Computed values

## silicon dioxide (Cc), -3.6% [010] uniaxial strain
r2SCAN results
energy relative to the unstrained cell: 4.021 meV/atom
uniaxial stress, positive in tension: -2.012 GPa

## molybdenum(IV) selenide, freestanding sheet, biaxial strain ε$_{∥}$ = +3%
GFN1-xTB (tight binding) results
energy relative to the unstrained cell: 16.68 meV/atom
mean in-plane stress, positive in tension: 2.585 N/m

## Ta5Ge3 (I4/mcm), +3.6% biaxial strain in the (001) plane, other dimensions held
PET-MAD-S 1.6 (machine-learned potential) results
energy relative to the unstrained cell: 55.73 meV/atom
mean in-plane stress, positive in tension: 14.48 GPa

## Y$_{4}$AsO$_{4}$Cl (P2/m), -0.5% [010] uniaxial strain
r2SCAN results
energy relative to the unstrained cell: 0.228 meV/atom
uniaxial stress, positive in tension: -0.744 GPa

## Si2CGe (P-4m2), +2% uniaxial strain along [110]
PBE results
energy relative to the unstrained cell: 3.278 meV/atom
uniaxial stress, positive in tension: 3.529 GPa

## Ga3AlO6 (Cm), +0.75% uniaxial strain along [001]
SevenNet-0 (machine-learned potential) results
energy relative to the unstrained cell: 0.380 meV/atom
uniaxial stress, positive in tension: 1.541 GPa

## ZrTiS2Se2 (P3m1), -3% biaxial strain in the (0001) plane
PBE+D3(BJ) results
energy relative to the unstrained cell: 17.89 meV/atom
mean in-plane stress, positive in tension: -4.587 GPa

## NiClI, freestanding sheet, biaxial strain ε$_{∥}$ = +2.4%
MACE-MPA-0 (machine-learned potential) results
energy relative to the unstrained cell: 6.838 meV/atom
mean in-plane stress, positive in tension: 1.064 N/m

## L12 Pt$_{3}$Ga (Pm$\bar{3}$m), +4.5% axial strain along [001] at fixed cross-section
PBE results
remark: doubtful
energy relative to the unstrained cell: 26.35 meV/atom

## alpha-trisilicon tetranitride, (0001) in-plane biaxial strain of -1.2%
PBEsol results
energy relative to the unstrained cell: 4.540 meV/atom
mean in-plane stress, positive in tension: -5.774 GPa

## cesium platinum carbide Cs$_{2}$PtC$_{2}$ (P$\bar{3}$m1), (10$\bar{1}$0) in-plane biaxial strain of -2.25%
AM05 results
energy relative to the unstrained cell: 14.93 meV/atom
mean in-plane stress, positive in tension: -3.372 GPa

## C$_{3}$Si (P$\bar{4}$m2), (001) in-plane biaxial strain of +2%
PBEsol results
energy relative to the unstrained cell: 11.34 meV/atom
mean in-plane stress, positive in tension: 11.51 GPa

## Ta$_{2}$Nb$_{2}$C$_{3}$Si (R3m), +1.5% [0001] uniaxial strain
MACE-MPA-0 (machine-learned potential) results
energy relative to the unstrained cell: 1.798 meV/atom
uniaxial stress, positive in tension: 3.109 GPa

## ordered Hf$_{0.5}$Zr$_{0.25}$Ti$_{0.25}$O$_{2}$ (P2), (001) in-plane biaxial strain of -2%
PET-MAD-S 1.6 (machine-learned potential) results
energy relative to the unstrained cell: 8.968 meV/atom
mean in-plane stress, positive in tension: -5.268 GPa

## Ca3SbN (Pm-3m), -1% uniaxial strain along [110]
PBEsol results
energy relative to the unstrained cell: 0.875 meV/atom
uniaxial stress, positive in tension: -1.273 GPa

## 14H-carborundum, (10$\bar{1}$0) in-plane biaxial strain of -1.5%
GFN1-xTB (tight binding) results
energy relative to the unstrained cell: 7.368 meV/atom
mean in-plane stress, positive in tension: -7.077 GPa

## lithium hexafluoroarsenate(V) (R$\bar{3}$), +2.25% shear deformation between [11$\bar{2}$0] and [1$\bar{1}$00]
PBEsol results
energy relative to the unstrained cell: 0.330 meV/atom
shear stress: 0.402 GPa

## orthorhombic tin(II) selenide (Pnma), +1% [100] uniaxial strain
rev-vdW-DF2 results
energy relative to the unstrained cell: 0.430 meV/atom
uniaxial stress, positive in tension: 0.533 GPa

## hafnium vanadium oxide HfVO$_{4}$ (I$\bar{4}$m2), (001) in-plane biaxial strain of -2%
PET-OMat-S (machine-learned potential) results
energy relative to the unstrained cell: 8.530 meV/atom
mean in-plane stress, positive in tension: -5.061 GPa

## ordered SrZr$_{0.5}$Ti$_{0.5}$O$_{3}$ (I4/m), (110) in-plane biaxial strain of -3%
PBEsol results
energy relative to the unstrained cell: 30.22 meV/atom
mean in-plane stress, positive in tension: -13.01 GPa

## magnesium indium aluminum oxide MgInAlO$_{4}$ (Imma), -2% [001] uniaxial strain
BLYP results
energy relative to the unstrained cell: 1.977 meV/atom
uniaxial stress, positive in tension: -2.558 GPa

## In$_{3}$Se$_{2}$S, freestanding sheet, biaxial strain ε$_{∥}$ = +1%
CHGNet 0.3.0 (machine-learned potential) results
energy relative to the unstrained cell: 0.654 meV/atom
mean in-plane stress, positive in tension: 0.296 N/m

## thallium hexachlorostannate (Fm$\bar{3}$m), (001) in-plane biaxial strain of -3.6%
r2SCAN results
energy relative to the unstrained cell: 7.386 meV/atom
mean in-plane stress, positive in tension: -1.318 GPa

## ScAlO3 (C2/m), -0.75% biaxial strain in the (001) plane
rigid-ion Morse (force field) results
energy relative to the unstrained cell: 1.360 meV/atom
mean in-plane stress, positive in tension: -2.838 GPa

## Gd2EuO3 (Imm2), +4.5% uniaxial strain along [100]
MACE-MPA-0 (machine-learned potential) results
energy relative to the unstrained cell: 9.545 meV/atom
uniaxial stress, positive in tension: 3.397 GPa

## yttrium cobalt boride YCo$_{3}$B$_{2}$ (P6/mmm), (0001) in-plane biaxial strain of +2%
PET-OMat-S (machine-learned potential) results
energy relative to the unstrained cell: 5.453 meV/atom
mean in-plane stress, positive in tension: 3.727 GPa

## Zr2SiGeO8 (Pmmm), -1.5% biaxial strain in the (010) plane, other dimensions held
PET-MAD-S 1.6+D3(BJ) (machine-learned potential) results
energy relative to the unstrained cell: 10.06 meV/atom
mean in-plane stress, positive in tension: -10.37 GPa

## ordered Ga$_{0.5}$Al$_{0.5}$N (P3m1), (10$\bar{1}$0) in-plane biaxial strain of +1%
LDA results
energy relative to the unstrained cell: 2.752 meV/atom
mean in-plane stress, positive in tension: 4.054 GPa

## Mg3CdZn4O8 (Pm), -1% uniaxial strain along [001]
SevenNet-l3i5 (machine-learned potential) results
energy relative to the unstrained cell: 0.570 meV/atom
uniaxial stress, positive in tension: -1.413 GPa

## WSSe, freestanding sheet, +3% in-plane uniaxial strain perpendicular to the shortest lattice vector
Stillinger-Weber (force field) results
energy relative to the unstrained cell: 10.02 meV/atom
uniaxial stress, positive in tension: 3.554 N/m

## indium gallium sulfide InGaS$_{3}$ (C2/m), (100) in-plane biaxial strain of +2%
PET-OMat-S (machine-learned potential) results
energy relative to the unstrained cell: 3.742 meV/atom
mean in-plane stress, positive in tension: 1.349 GPa

## Mg3Zn2CdO6 (Pm), -2.4% uniaxial strain along [010], other dimensions held
r2SCAN results
energy relative to the unstrained cell: 4.843 meV/atom
uniaxial stress, positive in tension: -4.983 GPa